| Compound | Symmetry | Case | Method | Result |
|---|---|---|---|---|
| GaB2P3 | Imm2 | (100) surface, 10.1 Å film | r2SCAN | calculated E_g (direct) 1.161 eV |
| Lu₂ZrO₅ | - | film, in (001) orientation,, ≈11-Å-thick layer, indices in the ordered crystal's lattice basis | HSE12s+SOC | electron affinity 1.06 eV |
| alpha-SrCN2 | Pnma | Ge substituting for N (site 1 of 2), 1 in 16 | r²SCAN+D3(BJ)-ATM | net spin magnetization integrated over the cell 1 μB; largest on-site spin moment 0.105 μB |
| monoclinic ZrSn₃S₆Te₂ | #8 | point defect Br_S (site 2 of 4), 1 of 12 replaced | TASK | density of states N(E) averaged over approximately E_F ± 0.4 eV 0.210 states/eV per atom |